Compound; System; Functional; Remark; Result
gas-phase reaction MoF2Cl3 → MoF2Cl2 + Cl; -; PBE0-D3(BJ); -; "R(Mo-Cl_LG) in the reactant, LG = leaving group 2.288 Å; total Wiberg-Mayer bond order to the leaving ligand 0.87; relaxed force constant of the breaking bond 229 N/m; atoms-in-molecules (AIM) charge on the leaving ligand in the reactant -0.47 e; non-ZPE-corrected dissociation energy to fragments in their unrelaxed geometries 291 kJ/mol"
dimerized Ge(100)-(2×1) slab with one Ge–OH and one Ge–H bond per dimer (all Ge–OH on the same side of the row); "band of the C-H stretch of CH2 bonded to C and N (mixed with the symmetric C-H stretch of CH3 bonded to N; the lower in wavenumber of 2 such; one mode per cell) at the reacting site after the step O-H* + Hf(NEtMe)4 → O-Hf(NEtMe)3* + HNEtMe, supercell cross-section 1.3 nm²"; r2SCAN+rVV10; "not checked against measurements; this method's intensities are noisy on Si and Ge, and weak ones by twofold or more; the product may have lower forms"; absolute IR intensity A per cell (E-field perpendicular to the surface) 4.6 km/mol
free-standing (112)-oriented anatase TiO2 film (I41/amd, 6 cation layers thick); after adsorption of 2 H2O per 29 Å² on each of the two surfaces; PBEsol on r2SCAN+rVV10 geometries; "not checked against measurements; these methods wrongly put other TiO2 phases below rutile"; "total energy minus the energies of bulk rutile (P42/mnm) and isolated H2O at 0 K -178.3 meV per cation; bulk energy of the corresponding polymorph with respect to rutile (P42/mnm) -63.4 meV per cation"
HfO2 in the tetragonal P42/nmc phase with 6.25% cerium substitution on the cation sublattice; epitaxially strained to the (111) plane of the polar phase at 0% biaxial strain, in its own lowest-energy orientation, single Hf30Ce2O64 SQS; r2SCAN; "the same calculation in r2SCAN+rVV10 missed its lab check; functionals disagree widely"; "mean static k value at fixed strain 119.1; strain-clamped static relative permittivity normal to the film, c axis at about 55° to the normal 140.2; lowest principal static κ at fixed strain 18.3; intermediate principal low-frequency dielectric constant at constant strain, ionic plus electronic 134.0; largest principal low-frequency dielectric constant, clamped (fixed strain) 205.1"
bare Ru(0001) versus β-Si3N4(0001) with 6.0 OH and 6.0 NH per nm²; "initial uptake of tricarbonyl(trimethylenemethane)ruthenium after the inhibitor aniline (100 Pa; a layer with a one-molecule gap in each cell wherever it stays), precursor at 10 Pa"; transition-state theory on rev-vdW-DF2//r2SCAN+rVV10 (no better than guessing on published processes); "this method missed its lab check on sticking probabilities; first steps on ideal surfaces, not a film's selectivity; the slab has a lower form; this approach missed its lab check on selectivity; uptake on Ru(0001) may be too high; uptake on hydroxylated Si3N4 may be too low"; log₁₀(r(Ru(0001))/r(hydroxylated Si3N4)), T = 150 °C 15.1
the gas-phase reaction MoCl4(NH2) → MoCl4 + NH2; -; CCSD(T)//PBE0-D3(BJ); not checked against measurements; enthalpy of bond dissociation at 298 K 218.5 kJ/mol
pristine amorphous InGaZnO4; reaction MoO2Cl2 → MoO2Cl* + Cl* (dissociative adsorption), slab area 1.16 nm² per cell; HSE06-D3(BJ)//r2SCAN+rVV10; "not checked against measurements; one patch of a glass that a learned potential made"; "E(pre-reaction complex) − E(surface) − E(gas-phase reactant) -2.97 eV; reaction energy relative to the separated reactants -2.57 eV; reaction energy (from the separated reactants to the product, at the best site found) -3.52 eV"
bare W(110); "bis(cyclopentadienyl)dimethylhafnium adsorbed on a full inhibitor layer of bis(dimethylamino)dimethylsilane (bound by SiMe2(NMe2)2 → SiC4H12N* + C2H6N*; 1.3 per nm²), 1.48 nm² cell"; optB88-vdW//r2SCAN+rVV10; not checked against measurements; energy change on adsorption of the intact molecule (negative if bound) -0.89 eV